When unstrained Si3N4 (γ, spinel, Fd-3m) is measured, the band gap is 5.05 eV (direct). willemite-II Si3N4 (-4.5% (110) biaxial strain) was studied in HSE06@PBE, where its calculated lowest direct bandgap equals 5.274 eV.